Crystal, Symmetry, Theory, Result
SnK4Te2Se2, Pnma, r2SCAN+rVV10, "band centre from the valence band top (filled shells, Te 5s) -9.75 eV; electrons per atom (filled shells, Te 5p) 4.9; band centre from the valence band top (filled shells, Te 5p) -0.93 eV; electrons per atom (filled shells, Se 4p) 4.9; band centre from the valence band top (filled shells, Se 4p) -1.19 eV"
NiCuAl2, Fm-3m, r2SCAN meta-GGA, absorption of a small sphere in water (400 to 700 nm) 12 μm²/μm³; absorption of a small sphere in water (700 to 1350 nm) 8.4 μm²/μm³
CaSi2B2O8, P-1, r2SCAN with spin–orbit coupling, valence spin splitting 0.00 meV; valence spin splitting coefficient α 0.00 eV Å; conduction spin splitting 0.00 meV; conduction spin splitting coefficient α 0.00 eV Å
Cs2NaIrH6, P-3m1, r2SCAN meta-GGA, mean Bader charge (Cs) 0.81 e; mean Bader charge (Na) 0.83 e; mean Bader charge (Ir) 0.08 e; mean Bader charge (H) -0.42 e